With transition-state theory on ωB97M-V//r2SCAN+rVV10, we obtain for the reaction O-H* + Y(MeCp)3 → O-Y(MeCp)2* + MeCpH (Y(MeCp)3 = tris(methylcyclopentadienyl)yttrium) at a full inhibitor layer of aniline (bound by aniline + OH* → C6H6N* + H2O; 4.2 per nm²) on amorphous HfO2 with 6.7 OH per nm² (1.19 nm² cell, gas at 10 Pa) (remark: not checked against measurements; a surface atom is drawn up, over an unknown barrier; from a constrained structure, not a true saddle; one patch of a glass that a learned potential made; with estimated vibrations) an Arrhenius E_a of the reaction from the adsorbed state at 250 °C of 3.52 eV, a log10 of the first-order rate constant for reaction of the adsorbed species, in s⁻¹, at 250 °C of -22.8 and a log10 of the reactive sticking coefficient at 250 °C of -32.3.
Calculations on the reaction O-H* + Ru(EtCp)2 → O-Ru(EtCp)* + EtCpH (Ru(EtCp)2 = bis(ethylcyclopentadienyl)ruthenium) at a full inhibitor layer of 3-hexyne (bound by hexyne + H* → C6H11*; 2.7 per nm²), less one molecule per cell, on amorphous WO₃ with 4.1 OH/nm² (model of the native oxide on W) (1.46 nm² supercell, gas pressure 10 Pa) with transition-state theory on rev-vdW-DF2//r2SCAN+rVV10 (remark: not checked against measurements; from a constrained structure, not a true saddle; one patch of a glass that a learned potential made; with estimated vibrations) yield an Arrhenius E_a of the reaction from the adsorbed state at 250 °C of 2.08 eV, a log10 of the first-order rate constant for reaction of the adsorbed species, in s⁻¹, at 250 °C of -6.9 and a log10 of the reactive sticking coefficient at 250 °C of -18.5.
Calculations on the reaction Ru(tmm)(CO)3 → Ru(tmm)(CO)2* + CO* (Ru(tmm)(CO)3 = tricarbonyl(trimethylenemethane)ruthenium) at a full inhibitor layer of pinacolborane (bound by HBpin → BC6H12O2* + ½ H2; 2.5 per nm²), less one molecule per cell, on bare Ru(0001) (1.57 nm² cell, gas at 10 Pa) with transition-state theory on r2SCAN+rVV10 (remark: not checked against measurements; from a constrained structure, not a true saddle; with estimated vibrations) yield an Arrhenius E_a of the reaction from the adsorbed state at 250 °C of 0.05 eV, a log10(ν / s⁻¹) of the reaction out of the adsorbed state at 250 °C of 13.1, a log10 of the first-order rate constant for reaction of the adsorbed species, in s⁻¹, at 250 °C of 12.6, a decadic logarithm of the reverse reaction rate constant, k in s⁻¹, at 250 °C of 11.4 and a log10 of the forward rate per site in s⁻¹ at 250 °C, ignoring the reverse reaction of 4.2.
With transition-state theory on r2SCAN+rVV10, we obtain for the reaction O-H* + Ru(EtCp)2 → O-Ru(EtCp)* + EtCpH (Ru(EtCp)2 = bis(ethylcyclopentadienyl)ruthenium) at a full inhibitor layer of bis(dimethylamino)dimethylsilane (bound by SiMe2(NMe2)2 + H* → SiC4H12N* + C2H7N; 1.9 per nm²) on disordered RuO₂ adlayer on Ru(0001) with surface OH coverage of 3.8 per nm² (model of native RuOx on Ru) (1.57 nm² supercell, gas pressure 10 Pa) (remark: not checked against measurements; a spectator ligand has slipped on or left its metal; one patch of a glass that a learned potential made; with estimated vibrations) an Arrhenius E_a of the reaction from the adsorbed state at 250 °C of 2.57 eV, a log10(ν / s⁻¹) of the reaction out of the adsorbed state at 250 °C of 12.6, a log10 of the first-order rate constant for reaction of the adsorbed species, in s⁻¹, at 250 °C of -12.1, a decadic logarithm of the reverse reaction rate constant, k in s⁻¹, at 250 °C of 12.5 and a log10 of the reactive sticking coefficient at 250 °C of -23.5.
Calculations on the reaction O-H* + Hf(NMe2)4 → O-Hf(NMe2)3* + HNMe2 (Hf(NMe2)4 = tetrakis(dimethylamido)hafnium) at a full inhibitor layer of (dimethylamino)trimethylsilane (bound by SiMe3(NMe2) + H* → SiC3H9* + C2H7N; 2.8 per nm²), less one molecule per cell, on wurtzite CoO(0001) with 5.7 bridging OH per nm² (a model of native cobalt oxide) (1.40 nm² supercell, gas pressure 10 Pa) with transition-state theory on HSE06-D3(BJ)//r2SCAN+rVV10 (remark: not checked against measurements; with estimated vibrations) yield an Arrhenius E_a of the reaction from the adsorbed state at 250 °C of 0.20 eV, a log10 of the first-order rate constant for reaction of the adsorbed species, in s⁻¹, at 250 °C of 11.1, a decadic logarithm of the reverse reaction rate constant, k in s⁻¹, at 250 °C of 5.2 and a log10 of the reactive sticking coefficient at 250 °C of -5.8.
Calculations on the reaction N-H* + Hf(NMe2)4 → N-Hf(NMe2)3* + HNMe2 (Hf(NMe2)4 = tetrakis(dimethylamido)hafnium) at a full inhibitor layer of benzoic acid (bound by PhCOOH + NH2* → C7H5O2* + NH3; 4.3 per nm²), less one molecule per cell, on a-Si₃N₄ with 4.3 NH₂/nm² and 4.3 NH/nm² (1.16 nm² supercell, gas pressure 10 Pa) with transition-state theory on ωB97M-V//r2SCAN+rVV10 (remark: not checked against measurements; a higher saddle may lie on the way; its edge-sharing tetrahedra may be unusually reactive; one patch of a glass that a learned potential made; the slab has a lower form; with estimated vibrations) yield an Arrhenius E_a of the reaction from the adsorbed state at 250 °C of 3.35 eV, a log10 of the first-order rate constant for reaction of the adsorbed species, in s⁻¹, at 250 °C of -23.7, a decadic logarithm of the reverse reaction rate constant, k in s⁻¹, at 250 °C of 5.9 and a log10 of the reactive sticking coefficient at 250 °C of -36.0.
With transition-state theory on optB88-vdW//r2SCAN+rVV10, we obtain for the reaction Hf(NMe2)4 → C8H23HfN4* + H* (by C-H scission; Hf(NMe2)4 = tetrakis(dimethylamido)hafnium) at a full inhibitor layer of aniline (bound by aniline → aniline*; 1.3 per nm²), less one molecule per cell, on clean Ir(111) (1.59 nm² supercell, gas pressure 10 Pa) (remark: not checked against measurements; with estimated vibrations) an Arrhenius E_a of the reaction from the adsorbed state at 250 °C of 0.63 eV, a log10 of the first-order rate constant for reaction of the adsorbed species, in s⁻¹, at 250 °C of 7.0, a decadic logarithm of the reverse reaction rate constant, k in s⁻¹, at 250 °C of 4.8 and a log10 of the reactive sticking coefficient at 250 °C of 0.0.
With transition-state theory on rev-vdW-DF2//r2SCAN+rVV10, we obtain for the reaction [C4H9O3P]H* + HfCl4 → [C4H9O3P]HfCl3* + HCl at a full inhibitor layer of butylphosphonic acid (bound by BuPO3H2 → PC4H10O3* + ½ H2; 4.8 per nm²) on bare Pt(111) (1.67 nm² cell, gas at 10 Pa) (remark: not checked against measurements; from a constrained structure, not a true saddle; with estimated vibrations) an Arrhenius E_a of the reaction from the adsorbed state at 250 °C of 0.71 eV, a log10 of the first-order rate constant for reaction of the adsorbed species, in s⁻¹, at 250 °C of 6.3 and a log10 of the reactive sticking coefficient at 250 °C of -4.6.